Calculated properties

Q: What does HSE06 ΔSCF on r²SCAN geometries give for the K interstitial next to a Zr-for-Si substitution (K$_{\mathrm{i}}$–Zr$_{\mathrm{Si}}$) in quartz (silica) (space group P3$_2$21) (charge +1, atom: K with 8 O at 2.43 to 2.96 Å and 5 Si at 2.99 to 3.13 Å, part of the defect) (remark: such values missed their lab check, which had only other elements)?
A: The core-level K 2p binding-energy shift (relative to interstitial K at charge +1) is -0.11 eV.